Computed values

Crystal, Space group, Case, Theory, Remark, Surface energy γ [J/m2], measured
gadolinium copper oxide GdCuO₂, #166, "(112̄0) face, 5.4 Å thick film", rigid-ion Morse (force field), -, 0.91, -
Mg-Hf-Zr-Pd compound MgHfZrPd, #99, "(110) face, 6.9 Å thick film", r2SCAN, -, 1.67, -
tantalum niobium carbide Ta₄Nb₂C₅, #12, "(110) face, 9.0 Å thick film", PET-OMat-S (machine-learned potential), -, 2.43, -
Co₂P₂O₇, #14, "(010) face, 14.5 Å thick film", HSE06, not the ground state, 0.55, -
Ti-Cu-Bi compound Ti₄CuBi₂, #140, "(101) face, 10.9 Å thick film", LDA, doubtful: it includes the strain energy of another functional's geometry, 1.62, -
W-Ag compound W₇Ag, #65, "(010) face, 11.1 Å thick film", HSE06, doubtful: it includes the strain energy of another functional's geometry, 3.22, -
Mo-Ir-Al compound MoIr₃Al₂, #123, "(110) face, 10.2 Å thick film", MACE-MPA-0 (machine-learned potential), -, 2.42, -
Pt, #139, "(110) face, 11.9 Å thick film", r2SCAN+SOC, doubtful: it includes the strain energy of another functional's geometry, 1.53, Pt (phase not stated): mean surface energy = 2.28 J/m² (at melting point)
La₅P₄Sb, #12, "(100) face, 18.6 Å thick film", HSE06, doubtful: it includes the strain energy of another functional's geometry, 1.40, -
Y2ZrN3, P-3m1, "(10-10) surface, 5.8 Å film", r2SCAN, -, 2.30, -
Zr-Cu-Zn compound ZrCu₂Zn, #225, "(110) face, 6.5 Å thick film", PBEsol, -, 1.90, -
BaAgSeF, P4/nmm, "(100) surface, 4.3 Å film", r2SCAN, -, 0.60, -